Simulation summary

trigonal Li17Ag3Sn6 (space group P31m) | r2SCAN | states at the Fermi level per eV per atom of its element (Ag 4d) 0.055 | states at the Fermi level per eV per atom of its element (Sn 5s) 0.017 | states at the Fermi level per eV per atom of its element (Sn 5p) 0.91
orthorhombic Sr3Ga5 (space group Cmcm) | r2SCAN | states at the Fermi level per eV per atom of its element (Sr 4d) 0.24 | states at the Fermi level per eV per atom of its element (Ga 4s) 0.022 | states at the Fermi level per eV per atom of its element (Ga 4p) 0.24
monoclinic Y3PdGe3 (space group C2/m) | r2SCAN | states at the Fermi level per eV per atom of its element (Y 4d) 0.61 | states at the Fermi level per eV per atom of its element (Pd 4d) 0.20 | states at the Fermi level per eV per atom of its element (Ge 4s) 0.010 | states at the Fermi level per eV per atom of its element (Ge 4p) 0.25
monoclinic Mo2Zn2Al7 (space group C2/m) | r2SCAN | states at the Fermi level per eV per atom of its element (Mo 4d) 0.97 | states at the Fermi level per eV per atom of its element (Zn 3d) 0.018 | states at the Fermi level per eV per atom of its element (Al 3p) 0.22
tetragonal BaMg2In2 (space group P4/mmm) | r2SCAN | states at the Fermi level per eV per atom of its element (Ba 5d) 0.65 | states at the Fermi level per eV per atom of its element (In 5s) 0.055 | states at the Fermi level per eV per atom of its element (In 5p) 0.54
orthorhombic Y3MgN (space group Cmmm) | r2SCAN | states at the Fermi level per eV per atom of its element (Y 4d) 0.83 | states at the Fermi level per eV per atom of its element (N 2p) 0.044
tetragonal Sc5Mg2Ir2Au (space group P4/mbm) | r2SCAN | states at the Fermi level per eV per atom of its element (Sc 3d) 1.10 | states at the Fermi level per eV per atom of its element (Ir 5d) 0.29 | states at the Fermi level per eV per atom of its element (Au 5d) 0.10
hexagonal HfNb2AlC2 (space group P6_3/mmc) | r2SCAN | states at the Fermi level per eV per atom of its element (Hf 5d) 0.16 | states at the Fermi level per eV per atom of its element (Nb 4d) 0.51 | states at the Fermi level per eV per atom of its element (Al 3p) 0.066 | states at the Fermi level per eV per atom of its element (C 2p) 0.11
tetragonal Pd12Ag3Sb (space group P4/mmm) | r2SCAN | states at the Fermi level per eV per atom of its element (Pd 4d) 1.09 | states at the Fermi level per eV per atom of its element (Ag 4d) 0.10 | states at the Fermi level per eV per atom of its element (Sb 5s) 0.13 | states at the Fermi level per eV per atom of its element (Sb 5p) 0.31
hexagonal TiCu2Zn3 (space group P6_3/mmc) | r2SCAN | states at the Fermi level per eV per atom of its element (Ti 3d) 1.55 | states at the Fermi level per eV per atom of its element (Cu 3d) 0.084 | states at the Fermi level per eV per atom of its element (Zn 3d) 0.010
orthorhombic TbAgAs2 (space group Pnma) | r2SCAN | states at the Fermi level per eV per atom of its element (Tb 5d) 0.085 | states at the Fermi level per eV per atom of its element (Ag 4d) 0.031 | states at the Fermi level per eV per atom of its element (As 4s) 0.012 | states at the Fermi level per eV per atom of its element (As 4p) 0.15
tetragonal ordered LaPt2As0.5P1.5 (space group P-4m2) | r2SCAN | states at the Fermi level per eV per atom of its element (La 5d) 0.21 | states at the Fermi level per eV per atom of its element (La 4f) 0.061 | states at the Fermi level per eV per atom of its element (Pt 5d) 0.21 | states at the Fermi level per eV per atom of its element (As 4s) 0.017 | states at the Fermi level per eV per atom of its element (As 4p) 0.16 | states at the Fermi level per eV per atom of its element (P 3p) 0.22
Ba4Au3Al (space group Pmm2) | r2SCAN | states at the Fermi level per eV per atom of its element (Ba 5d) 0.72 | states at the Fermi level per eV per atom of its element (Au 5d) 0.042 | states at the Fermi level per eV per atom of its element (Al 3p) 0.71
tetragonal Ca4Ag3Au (space group P4/mmm) | r2SCAN | states at the Fermi level per eV per atom of its element (Ca 3d) 0.82 | states at the Fermi level per eV per atom of its element (Ag 4d) 0.031 | states at the Fermi level per eV per atom of its element (Au 5d) 0.049
monoclinic Th2MgRuTl (space group P2_1/m) | r2SCAN | states at the Fermi level per eV per atom of its element (Th 6d) 0.72 | states at the Fermi level per eV per atom of its element (Th 5f) 0.19 | states at the Fermi level per eV per atom of its element (Ru 4d) 0.25 | states at the Fermi level per eV per atom of its element (Tl 6s) 0.023 | states at the Fermi level per eV per atom of its element (Tl 6p) 0.42
orthorhombic ordered PtGa0.5Al1.5 (space group Pmc2_1) | r2SCAN | states at the Fermi level per eV per atom of its element (Pt 5d) 0.20 | states at the Fermi level per eV per atom of its element (Ga 4s) 0.092 | states at the Fermi level per eV per atom of its element (Ga 4p) 0.21 | states at the Fermi level per eV per atom of its element (Al 3p) 0.22
MgTiPd4Zn2 (space group P4/mmm) | r2SCAN | states at the Fermi level per eV per atom of its element (Ti 3d) 1.71 | states at the Fermi level per eV per atom of its element (Pd 4d) 0.20 | states at the Fermi level per eV per atom of its element (Zn 3d) 0.008
V4Ni15Cu (space group P4/mmm) | r2SCAN | states at the Fermi level per eV per atom of its element (V 3d) 1.35 | states at the Fermi level per eV per atom of its element (Ni 3d) 0.41 | states at the Fermi level per eV per atom of its element (Cu 3d) 0.29
tetragonal Sc2ZrGaO (space group P4/mmm) | r2SCAN | states at the Fermi level per eV per atom of its element (Sc 3d) 0.88 | states at the Fermi level per eV per atom of its element (Zr 4d) 1.21 | states at the Fermi level per eV per atom of its element (Ga 4s) 0.006 | states at the Fermi level per eV per atom of its element (Ga 4p) 0.095 | states at the Fermi level per eV per atom of its element (O 2p) 0.066
tetragonal Ag5Zn2Sn (space group I4/mmm) | r2SCAN | states at the Fermi level per eV per atom of its element (Ag 4d) 0.043 | states at the Fermi level per eV per atom of its element (Zn 3d) 0.004 | states at the Fermi level per eV per atom of its element (Sn 5s) 0.10 | states at the Fermi level per eV per atom of its element (Sn 5p) 0.45
orthorhombic NiSnS (space group Pca2_1) | r2SCAN | states at the Fermi level per eV per atom of its element (Ni 3d) 0.15 | states at the Fermi level per eV per atom of its element (Sn 5s) 0.019 | states at the Fermi level per eV per atom of its element (Sn 5p) 0.042 | states at the Fermi level per eV per atom of its element (S 3p) 0.073
orthorhombic CaAu (space group Pnma) | r2SCAN | states at the Fermi level per eV per atom of its element (Ca 3d) 0.42 | states at the Fermi level per eV per atom of its element (Au 5d) 0.035
orthorhombic V2CoSi (space group Ama2) | r2SCAN | states at the Fermi level per eV per atom of its element (V 3d) 0.87 | states at the Fermi level per eV per atom of its element (Co 3d) 0.77 | states at the Fermi level per eV per atom of its element (Si 3p) 0.14
tetragonal Zr2MoGa2 (space group P4/mbm) | r2SCAN | states at the Fermi level per eV per atom of its element (Zr 4d) 0.60 | states at the Fermi level per eV per atom of its element (Mo 4d) 1.14 | states at the Fermi level per eV per atom of its element (Ga 4s) 0.004 | states at the Fermi level per eV per atom of its element (Ga 4p) 0.15